{"formula": "rhombohedral Cd2SnGeO6", "sg": "R3, #146", "case": "Bi atom occupying a Ge lattice site, substitution level 1/4", "xc": "DFT (LDA)", "remark": "doubtful: it includes the strain energy of another functional's geometry", "substitution energy [eV]": 3.24}
{"formula": "orthorhombic PdNi(001) surface", "sg": "Pmmn, #59", "case": "21.6 Å thick film", "xc": "SevenNet-0 (machine-learned potential)", "surface energy [J/m2]": 1.42}
{"formula": "orthorhombic tridymite (silica)", "sg": "C2221, #20", "case": "(110) surface plane, 4.4 Å thick film", "measured": "SiO2 (phase not stated): mean surface energy 0.287 J/m²", "xc": "DFT-PBE", "surface energy [J/m2]": 0.51}
{"formula": "theta-alumina(001) surface", "case": "10.9 Å thick film", "measured": "Al2O3 (phase not stated): mean surface energy 0.905 J/m² (polycrystal)", "xc": "PET-OMat-S (machine-learned potential)", "surface energy [J/m2]": 1.45}
{"formula": "Pb2SSe", "sg": "P4/nmm", "case": "(100) surface, 8.6 Å film", "xc": "DFT (LDA)", "ionization potential [eV]": 4.69}
{"formula": "trigonal Al3PAs2", "sg": "P3m1, #156", "case": "neutral missing P atom, cell size N_atoms = 24", "xc": "HSE06+D3(BJ)", "remark": "doubtful", "computed widest gap near the Fermi level [eV]": 0.624, "net spin moment of the cell [μB]": 0.500, "largest spin moment on one atom [μB]": 0.036}
{"formula": "monoclinic ordered Mo0.5W0.5S2", "sg": "Cm, #8", "xc": "GLLB-SC", "remark": "doubtful", "electron effective mass [m_e]": 0.71}
{"formula": "trigonal ZrTa2C3", "sg": "P-3m1, #164", "xc": "DFT-PBEsol", "lattice constant a [Å]": 3.191, "lattice constant c [Å]": 7.817}